CCHCHCCHCC* fragmentation step giving CCHCHC* + CHCC* on an Mo(110) slab by harmonic transition-state theory on r2SCAN+rVV10//rev-vdW-DF2 (remark: the same calculation in rev-vdW-DF2 missed its lab check on barriers) -> 200 °C forward rate constant, log10(k/s⁻¹) 2.4, 300 °C forward rate constant, log10(k/s⁻¹) 4.4, 400 °C forward rate constant, log10(k/s⁻¹) 5.7, lg(k_rev/s⁻¹) at 300 °C, site-normalised, unit coverages 1.4
the reaction N2H4* → NH2NH* + H* on Ru(10-11) by harmonic transition-state theory on r2SCAN+rVV10//rev-vdW-DF2 (remark: the same calculation in rev-vdW-DF2 missed its lab check on barriers) -> 200 °C forward rate constant, log10(k/s⁻¹) 6.7, 300 °C forward rate constant, log10(k/s⁻¹) 7.8, 400 °C forward rate constant, log10(k/s⁻¹) 8.6, lg(k_rev/s⁻¹) at 300 °C, site-normalised, unit coverages -1.6, log10 of the reaction probability per incident gas molecule at 300 °C 0.0
reaction Ir(CH2CHCHCH2)* + O* → Ir(CH2CHCCH2)* + OH* on the Ir(211) surface by harmonic transition-state theory on rev-vdW-DF2 (remark: this method missed its lab check on barriers) -> log10(k_f/s⁻¹) at 200 °C, per site at unit coverages -5.7, log10(k_f/s⁻¹) at 300 °C, per site at unit coverages -2.4, log10(k_f/s⁻¹) at 400 °C, per site at unit coverages -0.1, lg(k_rev/s⁻¹) at 300 °C, site-normalised, unit coverages 1.3
reaction Rh(acac)(cod)* + H* → Rh(cod)* + Hacac* on Rh(111), Hacac: acetylacetone (enol), acac: acetylacetonate, cod: 1,5-cyclooctadiene by harmonic transition-state theory on rev-vdW-DF2 (remark: this method missed its lab check on barriers; the path may rise further; a lower path, on which other bonds change too, may exist; only an estimate, as no saddle converged) -> log10(k_f/s⁻¹) at 200 °C, per site at unit coverages -1.3, log10(k_f/s⁻¹) at 300 °C, per site at unit coverages 1.6, log10(k_f/s⁻¹) at 400 °C, per site at unit coverages 3.6, lg(k_rev/s⁻¹) at 300 °C, site-normalised, unit coverages 2.7